{"compound": "amorphous 1:3:2 indium-gallium-zinc oxide", "system": "O atom (bonded to 1 In, 1 Ga and 1 Zn; 2.98 Å from the defect) at an O vacancy (charge +2; the missing O was bonded to 2 In and 1 Ga; nearest metals In at 2.2 Å, Ga at 2.8 Å, In at 3.0 Å, Zn at 3.2 Å and Ga at 3.3 Å)", "method": "r2SCAN meta-GGA", "remark": "such values missed their lab check; a learned potential made the glass", "oxygen-17 quadrupolar coupling C_Q [MHz]": 5.56, "quadrupolar asymmetry parameter ηQ": 0.09}
{"compound": "amorphous 5:1:6 indium-gallium-zinc oxide", "system": "O atom (neighbours In at 2.16 Å (which has 5 O), In at 2.16 Å (5 O), In at 2.26 Å (5 O), In at 2.27 Å (6 O); 2.71 Å from the defect) at an O vacancy (charge +2; the missing O was bonded to 3 In; nearest metals In at 2.1 Å, In at 2.3 Å, In at 2.4 Å, In at 3.0 Å and In at 3.2 Å)", "method": "HSE06 on r2SCAN geometries", "remark": "such values missed their lab check; a learned potential made the glass", "oxygen-17 quadrupolar coupling C_Q [MHz]": 1.00, "quadrupolar asymmetry parameter ηQ": 0.11}